With r2SCAN, we obtain for EuPdP in P63/mmc a bulk modulus of 90 GPa.